Task: estimate the r²SCAN with HSE06 band edges result for an interstitial Co atom (Co_i) in InAl3P4 (P-43m, cubic) (atomically ordered alloy) (remark: a lower state may be missing).
Answer: maximum stable charge state, q_max 2 e and lower limit of the stable charge states -1 e

Q: What does HSE06 give for Be on Al's site in Al2SbAs (P-4m2) (an ordered alloy) (remark: not checked against measurements)?
A: The maximum stable charge state, q_max is 0.00 e and the lower limit of the stable charge states is -1 e.

Task: estimate the DD-RSH-CAM result for substitutional Nb on the Cd site (Nb_Cd) in CdTe (remark: a charge may not be stable).
Answer: maximum stable charge state, q_max 2 e

Q: What does DD-RSH-CAM give for Sn on Mg's site in MgZnSe2 (P-4m2) (an ordered alloy) (remark: a further charge may be stable)?
A: The maximum stable charge state, q_max is 2 e and the lower limit of the stable charge states is 0.00 e.

Task: estimate the HSE06 result for Mo on Mg's site in MgZn7Se8 (F-43m) (an ordered alloy).
Answer: maximum stable charge state, q_max 2 e and lower limit of the stable charge states 0.00 e

Q: What does DD-RSH-CAM give for K on B's site in BN (F-43m)?
A: The maximum stable charge state, q_max is 2 e and the lower limit of the stable charge states is -2 e.

Task: estimate the HSE06 result for substitutional Mo on the Hf site (Mo_Hf) in 1T-HfS2.
Answer: maximum stable charge state, q_max 1 e and lower limit of the stable charge states -1 e

Q: What does DD-RSH-CAM give for interstitial Au in HfSiO4 (I41/amd) (remark: a further charge may be stable; a lower state may be missing; the carriers may be the host's own; this method missed its lab check)?
A: The maximum stable charge state, q_max is 3 e and the lower limit of the stable charge states is -1 e.

Task: estimate the DD-RSH-CAM result for substitutional Ga on the Zn site (Ga_Zn) in zinc blende ZnS (remark: this method missed its lab check).
Answer: maximum stable charge state, q_max 1 e and lower limit of the stable charge states -1 e

Task: estimate the DD-RSH-CAM result for substitutional Au on the Al site (Au_Al) in GaAl3P4 (P-43m, cubic) (atomically ordered alloy).
Answer: maximum stable charge state, q_max 1 e and lower limit of the stable charge states -2 e

Q: What does r²SCAN+rVV10 with HSE06 band edges give for an interstitial Na atom (Na_i) in Bi3SbTe6 (R-3m, rhombohedral) (atomically ordered alloy) (remark: a lower state may be missing; this method missed its lab check)?
A: The maximum stable charge state, q_max is 1 e and the lower limit of the stable charge states is 0.00 e.

Task: estimate the r²SCAN with HSE06 band edges result for substitutional Nb on the Al site (Nb_Al) in CuAu-I GaAlAs2 (atomically ordered alloy) (remark: a charge may not be stable).
Answer: maximum stable charge state, q_max 2 e

Task: estimate the r²SCAN with HSE06 band edges result for an interstitial Pd atom (Pd_i) in rhombohedral YOF (remark: a further charge may be stable; a lower state may be missing; the carriers may be the host's own; a charge may not be stable).
Answer: maximum stable charge state, q_max 4 e

Q: What does HSE06 give for substitutional C on the O site (C_O) in monoclinic Ga2O3 (4i lattice site, nearest-neighbour shell of 3 Ga atoms, mean separation 1.87 Å) (remark: a further charge may be stable)?
A: The maximum stable charge state, q_max is 6 e.

Task: estimate the HSE06 result for substitutional F on the As site (F_As) in Al4Sb3As (P-43m, cubic) (atomically ordered alloy).
Answer: maximum stable charge state, q_max 2 e

Q: What does DD-RSH-CAM give for an interstitial Ar atom (Ar_i) in Zn4SeS3 (P-43m, cubic) (atomically ordered alloy) (remark: the carriers may be the host's own; a lower state may be missing; a further charge may be stable; this method missed its lab check)?
A: The maximum stable charge state, q_max is 2 e and the lower limit of the stable charge states is 0.00 e.

Task: estimate the HSE06 result for substitutional Ba on the Dy site (Ba_Dy) in cubic Dy2O3 (Wyckoff 8a site, 6-fold coordinated by O, mean neighbour distance 2.28 Å) (remark: not checked against measurements).
Answer: maximum stable charge state, q_max 1 e and lower limit of the stable charge states -1 e

Task: estimate the r²SCAN with HSE06 band edges result for substitutional Sr on the Zr site (Sr_Zr) in zircon (ZrSiO4) (remark: a further charge may be stable).
Answer: maximum stable charge state, q_max 0.00 e and lower limit of the stable charge states -2 e

Q: What does HSE06 give for an interstitial Co atom (Co_i) in Pb2ZrTiO6 (R3m, rhombohedral) (remark: a lower state may be missing; a further charge may be stable; this method missed its lab check)?
A: The maximum stable charge state, q_max is 5 e.

Q: What does DD-RSH-CAM give for K on Zn's site in ZnTe (F-43m) (remark: this method missed its lab check)?
A: The maximum stable charge state, q_max is 1 e and the lower limit of the stable charge states is -1 e.

Q: What does HSE06 give for substitutional Be on the Ce site (Be_Ce) in ceria (CeO2)?
A: The maximum stable charge state, q_max is 4 e and the lower limit of the stable charge states is -2 e.